Computed values

RbAlO2 (rubidium aluminate) (I-42d, No. 122), (110) surface plane, 15.8 Å thick film / DFT (LDA) / conduction band minimum below the vacuum level 1.95 eV
SnZnTe2, neutral Vac_{Te} defect (next to 3 Zn) in a sheet, 36 atoms per supercell / DFT-r2SCAN (remark: doubtful) / conduction band minimum below the vacuum level 4.51 eV
SrMgZn2Si2 (P-3m1), (11-20) surface, 4.2 Å film / MS-PBEl / conduction band minimum below the vacuum level 3.51 eV
Ca2B2SiO7 (P-421m), (100) surface, 3.5 Å film / DFT-PBEsol / conduction band minimum below the vacuum level 1.77 eV
Ba2MgAsSb, thin film exposing the (100) face, with a thickness of about 10 Å, orientation given in the ordered crystal's own axes / DFT-HSE06 / conduction band minimum below the vacuum level 2.50 eV
GeSi5 (P21/m), (010) surface, 5.8 Å film, hydrogen-capped / DFT (LDA) / conduction band minimum below the vacuum level 3.50 eV
Rb2PdF6(111) surface (Fm-3m, No. 225), 4.9 Å thick film / BEEF-vdW / conduction band minimum below the vacuum level 4.58 eV
Sn2S3Te, 2D sheet / DFT-PBEsol / conduction band minimum below the vacuum level 5.35 eV
Ga4BAs3Sb2(11-20) surface (R3m, No. 160), 8.0 Å thick film / HISS / conduction band minimum below the vacuum level 3.98 eV
YAgSe2(11-20) surface (P-3m1, No. 164), 12.1 Å thick film / DFT-r2SCAN / conduction band minimum below the vacuum level 3.65 eV
K2TlPO4(100) surface (Imm2, No. 44), 14.2 Å thick film / r2SCAN+D4 / conduction band minimum below the vacuum level 2.37 eV
BeTlCl3(110) surface (C2/m, No. 12), 13.5 Å thick film / TASK / conduction band minimum below the vacuum level 1.09 eV
KNaTeBr6(11-20) surface (P312, No. 149), 14.7 Å thick film / EV93 / conduction band minimum below the vacuum level 4.45 eV
YPSe4 (P-1, No. 2), 2D sheet, 2-layer / DFT (LDA) / conduction band minimum below the vacuum level 4.84 eV
MgZnO2 (Pmc21), (010) surface, 5.6 Å film / HSE06@PBE / conduction band minimum below the vacuum level 3.01 eV
Y2O2BrI (P4mm, No. 99), 2D sheet, 2-layer / DFT (LDA) / conduction band minimum below the vacuum level 2.98 eV
Mo2S2SeTe (C2/m, No. 12), 2D sheet, thickness 1 layer / rVV10 (remark: doubtful) / conduction band minimum below the vacuum level 3.82 eV
LiBeAs(11-20) surface (P6_3mc, No. 186), 9.6 Å thick film / r2SCAN+D4 / conduction band minimum below the vacuum level 3.13 eV
CsPb2Cl5(100) surface (Immm, No. 71), 4.3 Å thick film / HLE16 / conduction band minimum below the vacuum level 3.18 eV
Zn2SiF8(100) surface (C2/m, No. 12), 8.7 Å thick film / DFT-r2SCAN / conduction band minimum below the vacuum level 3.72 eV
Cd4ZnSTe4 (R3m), (11-20) surface, 8.9 Å film / DFT-HSE06 / conduction band minimum below the vacuum level 3.66 eV
ZrSnO4 (C2/c), (001) surface, 5.7 Å film / DFT-PBEsol / conduction band minimum below the vacuum level 3.89 eV
Al2PN(010) surface (Cm, No. 8), 15.6 Å thick film / DFT-r2SCAN / conduction band minimum below the vacuum level 2.95 eV
Bi2Sb4SeTe8 (C2/m, No. 12), 2D sheet, 2-layer / rVV10 / conduction band minimum below the vacuum level 4.72 eV
LaRhGeO(100) surface (P4/nmm, No. 129), 8.2 Å thick film / DFT-r2SCAN / conduction band minimum below the vacuum level 3.63 eV
SrZnOTe(100) surface (Cmc2_1, No. 36), 8.5 Å thick film / r2SCAN+rVV10 / conduction band minimum below the vacuum level 2.48 eV
CsGeTaS5(100) surface (P-1, No. 2), 13.2 Å thick film / HSE12 / conduction band minimum below the vacuum level 3.57 eV
Bi3InSb2Te9, neutral Vac_{Te} defect (site 2 of 9) in a sheet, 30 atoms per supercell / HISS / conduction band minimum below the vacuum level 4.41 eV
InAl2Sb3(100) surface (C2, No. 5), 20.0 Å thick film / DFT-PBEsol / conduction band minimum below the vacuum level 4.09 eV
Cd2SSe(11-20) surface (P3m1, No. 156), 8.4 Å thick film / HSE06@PBE / conduction band minimum below the vacuum level 4.06 eV
SrMg2P2O8(10-11) surface (P-3, No. 147), 3.9 Å thick film / DFT-r2SCAN / conduction band minimum below the vacuum level 2.08 eV
GeI2 (germanium diiodide) (R-3m, No. 166), 2D sheet, 2-layer / DFT (LDA) / conduction band minimum below the vacuum level 4.07 eV